Calculated properties

Within HSE06, As_Si–S_O in α-quartz O2Si is found to have a binding energy (positive if they attract) (Fermi level at mid-gap) of 1.00 eV, a binding energy (positive if they attract) (Fermi level at the conduction band's bottom) of 1.19 eV and a binding energy (positive if they attract) (between neutral defects) of 1.16 eV. Within HSE06, Ti_Hf–V_O in baddeleyite-type HfO2 is found to have a binding energy (positive if they attract) (Fermi level at the host's own trapped hole's level) of 0.31 eV, a binding energy (positive if they attract) (Fermi level at mid-gap) of 0.51 eV, a binding energy (positive if they attract) (Fermi level at the conduction band's bottom) of -0.14 eV and a binding energy (positive if they attract) (between neutral defects) of 0.91 eV. Within PBE0, N_O–F_i in monoclinic O2Zr (remark: N_O–F_i(0) can rearrange into a lower defect; N_O–F_i can rearrange into a lower defect; F_i can rearrange into a lower defect) is found to have a binding energy (positive if they attract) (N_O(+1) + F_i(-1) → N_O–F_i(0)) of 1.33 eV.